Computed values

| Compound | Symmetry | Case | Theory | Remark | Lowest principal value of the migration dipole tensor, P_saddle − ⟨P_ground⟩ with the ground state averaged over its orientations (positive when it dilates the lattice) [eV] | ΔP_2 (ΔP_1 ≤ ΔP_2 ≤ ΔP_3), principal values of the saddle-point elastic dipole minus the orientation-averaged ground-state dipole, positive = expansive [eV] | Largest eigenvalue of ΔP_ij = P_ij(saddle) − ⟨P_ij(ground state)⟩ averaged over orientations (positive for lattice expansion) [eV] |
|---|---|---|---|---|---|---|---|
| zinc-blende GaP | F-43m | As migration by the vacancy mechanism, path: the lowest for long-range travel, on P's site, paired with a vacancy of P, charge +1 | DFT-PBEsol | not checked against measurements | -6.6 | -1.1 | 15.0 |